Simulation summary

According to HSE06, a (110) slab of ordered Cs$_{0.2}$Rb$_{0.8}$Br in I4/mmm (3.5 Å thick film) has a theoretical lowest direct band-gap energy E$_{dir}$ of 5.120 eV.

According to HISS, a (100) slab of Zn$_{2}$CdO$_{3}$ in I$\bar{4}$m2 (5.0 Å thick film) has a theoretical lowest direct band-gap energy E$_{dir}$ of 2.885 eV.

At the PBEsol level, strontium orthosilicate (Sr$_{2}$SiO$_{4}$) in Fddd shows a theoretical lowest direct band-gap energy E$_{dir}$ of 4.241 eV.

According to LDA, NiHfGe in F$\bar{4}$3m has a theoretical lowest direct band-gap energy E$_{dir}$ of 1.157 eV.